When the band of the bend of OH bonded to Si (mixed with the bend of OH bonded to Mo; Mo-O stretch of O bonded to Mo; the higher in wavenumber of 2 such; one mode per cell) at the reacting site after the step O-MoOCl3* + H2O → O-MoOCl2(OH)* + HCl (earlier: MoOCl4 binds at O-H and loses Cl as HCl) on OH-terminated α-cristobalite SiO₂(101) with 4.9 single Si-OH groups per nm² (1.6 nm² cell) is calculated with rev-vdW-DF2 (remark: such values missed their lab check in r2SCAN+rVV10; the product may have lower forms), the vibrational frequency in the harmonic approximation is 1009 1/cm.